Computed values

## In2SnO5 (Pnma), interstitial Co
the study of a defect (r²SCAN, against HSE06's band edges) results
defect's formation energy in mid-gap, under the growth that favours it: -1.59 eV
interstitial's formation energy in mid-gap, from its element: -1.59 eV

## Ag3SbS4 (Pmn21), F_i center
the study of a defect (r²SCAN, against HSE06's band edges) results
defect's formation energy in mid-gap, under the growth that favours it: 0.89 eV
interstitial's formation energy in mid-gap, from its element: -2.15 eV

## ordered In0.25Ga0.75N (Cm), Co_Ga center
the study of a defect (r²SCAN, against HSE06's band edges) results
defect's formation energy in mid-gap, under the growth that favours it: 1.45 eV

## HgBeTe2 (I-42d), K on Hg's site
the study of a defect (r²SCAN+rVV10, against HSE06's band edges, with one trapped carrier's self-interaction removed) results
defect's formation energy in mid-gap, under the growth that favours it: 1.33 eV

## TeSO4 (Cc), Al_Te center
the study of a defect (r²SCAN, against HSE06's band edges) results
defect's formation energy in mid-gap, under the growth that favours it: 1.72 eV

## Ca4Bi6O13 (Amm2), F_i center
the study of a defect (r²SCAN, against HSE06's band edges) results
defect's formation energy in mid-gap, under the growth that favours it: 0.68 eV
interstitial's formation energy in mid-gap, from its element: -3.02 eV

## HgGa4Sb4Te (R3m), Ni_i center
the study of a defect (r²SCAN, against HSE06's band edges) results
defect's formation energy in mid-gap, under the growth that favours it: 1.92 eV
interstitial's formation energy in mid-gap, from its element: 1.34 eV

## In4Sn3O12 (P-1), Zn on In's site
the study of a defect (r²SCAN, against HSE06's band edges) results
defect's formation energy in mid-gap, under the growth that favours it: 1.70 eV

## ordered Hg0.25Zn0.75Se (Pmn21), Bi_Se center
the study of a defect (r²SCAN+rVV10, against HSE06's band edges) results
defect's formation energy in mid-gap, under the growth that favours it: 2.70 eV
defect's formation energy in mid-gap on its cheapest site, under the growth that favours it: 2.70 eV

## rock-salt PbSe, H_i center
the study of a defect (r²SCAN+rVV10, against HSE06's band edges) results
defect's formation energy in mid-gap, under the growth that favours it: 1.71 eV

## ordered In1.5Al0.5O3 (R-3), Ni_i center
the study of a defect (r²SCAN, against HSE06's band edges) results
defect's formation energy in mid-gap, under the growth that favours it: 0.49 eV
interstitial's formation energy in mid-gap, from its element: 0.49 eV

## Sb2Te3 (C2/m), F_i center
the study of a defect (r²SCAN+rVV10, against HSE06's band edges) results
defect's formation energy in mid-gap, under the growth that favours it: 0.75 eV
interstitial's formation energy in mid-gap, from its element: -2.52 eV

## dolomite-type SrSn(BO3)2, Sc_i center
the study of a defect (r²SCAN, against HSE06's band edges) results
defect's formation energy in mid-gap, under the growth that favours it: 3.68 eV
interstitial's formation energy in mid-gap, from its element: -1.64 eV

## zinc-blende MgS, Cu_Mg center
the study of a defect (r²SCAN, against HSE06's band edges) results
defect's formation energy in mid-gap, under the growth that favours it: 0.77 eV

## ε-Bi2O3, Mg_i center
the study of a defect (r²SCAN, against HSE06's band edges) results
defect's formation energy in mid-gap, under the growth that favours it: 1.41 eV
interstitial's formation energy in mid-gap, from its element: -2.40 eV

## AsIO5 (Cc), Cr on As's site
the study of a defect (r²SCAN, against HSE06's band edges) results
defect's formation energy in mid-gap, under the growth that favours it: 0.37 eV